Computed values

When a V(Au)⁰ center in AuSb₂GaTe₅ (P3m1) (supercell size: 36 atoms, reference: pure elements) is calculated with r²SCAN+rVV10 (remark: doubtful: it includes the strain energy of another functional's geometry), the E_f is 0.19 eV.
When a Sb(Ge)⁰ center in a sheet of Ge₂Sb₂Se₅ (supercell size: 36 atoms, reference: pure elements) is calculated with DFT (PBEsol), the E_f is 0.51 eV.
When a Cu(Mg)⁰ center in MgCu₂ Laves phase (24-atom supercell, Mg-rich conditions) is calculated with MACE-MPA-0 (machine-learned potential), the E_f is 0.99 eV.
When a neutral Te vacancy (next to 3 Ge and 3 Y) in Ge2Y2Te5 (P-3m1) (36-atom cell, from the pure elements) is calculated with DFT-LDA (remark: doubtful: it includes the strain energy of another functional's geometry), the E_f is 2.94 eV.
When a Sb(Al)⁰ center (next to 1 As and 3 Sb) in Al₈P₃As₂Sb₃ (P3m1) (supercell size: 48 atoms, reference: pure elements) is calculated with DFT (PBE), the E_f is 1.81 eV.
When a neutral S-on-Se antisite (site 1 of 3) in In3GaSe3S (P3m1) (32-atom cell, from the pure elements) is calculated with PET-OMat-S+D3(BJ) (machine-learned potential), the E_f is -0.26 eV.
We ran SevenNet-0 (machine-learned potential) on a neutral La vacancy in LaAlSi (I41md) (30-atom cell, from the pure elements) and found that its E_f is 3.06 eV.
We ran PW91 on a V(Ta)⁰ center in Li₂TaNbO₆ (R3) (supercell size: 40 atoms, reference: pure elements) (remark: doubtful: it includes the strain energy of another functional's geometry) and found that its E_f is 16.43 eV.
We ran PBEsol+D3 on a V(In)⁰ center (next to 3 P and 1 Sb) in In₄P₃Sb (Amm2) (supercell size: 32 atoms, reference: pure elements) (remark: doubtful: it includes the strain energy of another functional's geometry) and found that its E_f is 1.85 eV.
We ran rev-vdW-DF2 on a neutral Te-on-Sn antisite (next to 3 S and 3 Te) in Sn2S3Te (P3m1) (24-atom cell, from the pure elements) and found that its E_f is 0.92 eV.
We ran PBEsol+D3(BJ) on a neutral H interstitial in rutile SnO2 (P42/mnm) (24-atom cell, Sn-rich) (remark: doubtful: it includes the strain energy of another functional's geometry) and found that its E_f is -0.08 eV.
We ran DFT (PBEsol) on a V(Ir)⁰ center in TiIrO₄ (Cmmm) (supercell size: 24 atoms, reference: pure elements) and found that its E_f is 3.41 eV.
When a neutral Al-on-In antisite in InAlSb2 (P3m1) (36-atom cell, from the pure elements) is calculated with PET-MAD-S 1.6 (machine-learned potential), the E_f is -0.11 eV.
We ran r²SCAN+SOC on a V(Al)⁰ center in CsCl-type RuAl (32-atom supercell, Al-rich conditions) and found that its E_f is 4.66 eV.
We ran PET-MAD-S 1.6 (machine-learned potential) on a V(Se)⁰ center (next to 1 Se and 1 Te) in TeSe (P2) (24-atom supercell, Se-rich conditions) (remark: doubtful: it includes the strain energy of another functional's geometry) and found that its E_f is 0.59 eV.
We ran DFT (PBEsol) on an As(B)⁰ center in Al₃BAs₄ (R3m) (supercell size: 32 atoms, reference: pure elements) (remark: doubtful) and found that its E_f is -0.61 eV.
We ran SevenNet-0 (machine-learned potential) on a V(Se)⁰ center in SrTiO₂Se (P4mm) (supercell size: 30 atoms, reference: pure elements) and found that its E_f is 2.27 eV.
We ran DFT-LDA on a V(N)⁰ center in Ga₂AlNP₂ (Imm2) (supercell size: 30 atoms, reference: pure elements) (remark: doubtful: it includes the strain energy of another functional's geometry) and found that its E_f is 2.84 eV.
When an Oᵢ⁰ center in CaAu₅ (F4̄3m) (24-atom supercell, Ca-rich conditions) is calculated with r2SCAN meta-GGA, the E_f is -0.49 eV.
When a V(Ag)⁰ center (site 2 of 2) in Ag₂Cu₃Se₄ (P4̄3m) (supercell size: 36 atoms, reference: pure elements) is calculated with DFT (PBEsol), the E_f is -0.09 eV.
When a neutral C vacancy (site 3 of 6) in SnSi5C6 (P3m1) (48-atom cell, from the pure elements) is calculated with PBE+D3 (remark: doubtful: it includes the strain energy of another functional's geometry), the E_f is -0.16 eV.
We ran r2SCAN meta-GGA on a V(Ge)⁰ center (site 1 of 2) in Si₃Ge₂Sn (P3m1) (supercell size: 24 atoms, reference: pure elements) (remark: doubtful: it includes the strain energy of another functional's geometry) and found that its E_f is 2.77 eV.
When a Cᵢ⁰ center in rocksalt HfN (Fm3̄m) (32-atom supercell, N-rich conditions) is calculated with DFT (PBEsol), the E_f is 4.44 eV.
When a Te(Se)⁰ center (site 1 of 2) in Cd₄SSe₂Te (Pm) (supercell size: 32 atoms, reference: pure elements) is calculated with DFT (PBE), the E_f is 0.45 eV.
We ran r²SCAN+SOC on a V(Zn)⁰ center (next to 4 Cd, 4 Pt and 4 Zn) in LiPt₃CdZn₃ (P4̄m2) (supercell size: 32 atoms, reference: pure elements) (remark: doubtful: it includes the strain energy of another functional's geometry) and found that its E_f is 0.46 eV.
We ran DFT-LDA on a V(Te)⁰ center in hexagonal MoTe₂ (24-atom supercell at -2% equibiaxial strain parallel to (0001), Te-rich growth conditions) and found that its E_f is 2.79 eV.
When a Sc(In)⁰ center (site 2 of 2) in Sc₄In₃N₇ (C2/m) (supercell size: 28 atoms, reference: pure elements) is calculated with r2SCAN meta-GGA, the E_f is -4.57 eV.
When a neutral H interstitial in hcp Y (P63/mmc) (36-atom cell, from the pure elements) is calculated with SevenNet-0 (machine-learned potential), the E_f is -1.01 eV.
When a neutral Te-on-Sb antisite (site 2 of 2) in hexagonal GeSb4Te7 (P-3m1) (36-atom cell, from the pure elements) is calculated with r²SCAN+rVV10, the E_f is 1.13 eV.
We ran DFT-LDA on a V(Mg)⁰ center (site 3 of 5) in Mg₅ZnCdSe₇ (Imm2) (supercell size: 28 atoms, reference: pure elements) and found that its E_f is 4.15 eV.
When a Zn(Cd)⁰ center (site 1 of 3) in ZnCd₃S₄ (Cm) (supercell size: 32 atoms, reference: pure elements) is calculated with r2SCAN meta-GGA, the E_f is -0.31 eV.
We ran DFT (PBEsol) on a neutral N vacancy in TaNbN2 (Amm2) (under +3% of biaxial strain in the (11-20) plane, 32-atom cell, from the pure elements) (remark: doubtful: it includes the strain energy of another functional's geometry) and found that its E_f is 3.68 eV.